Crystal; System; Method; Remark; log₁₀ of the net reaction rate per surface site (s⁻¹) at 150 °C, side reactions ignored; log₁₀ of the net reaction rate per surface site (s⁻¹) at 250 °C, side reactions ignored; log₁₀ of the net reaction rate per surface site (s⁻¹) at 350 °C, side reactions ignored; log₁₀ of the net reaction rate per surface site (s⁻¹) at 450 °C, side reactions ignored
Ru(0001), with a quarter layer of O in hcp hollows (2×2); reaction HfCp(NMe2)3 → Hf(NMe2)3* + C5H5* (HfCp(NMe2)3 = (cyclopentadienyl)tris(dimethylamido)hafnium), 1.01 nm² cell, gas at 10 Pa; transition-state theory on rev-vdW-DF2//r2SCAN+rVV10; "this method missed its lab check on sticking probabilities; crowded by its periodic images; from a constrained structure, not a true saddle; the adsorbed molecule has a nearly broken bond; the product can fall back, so it assumes a further step that takes 1 s; with estimated vibrations"; 4.1; 3.8; 0.6; -2.0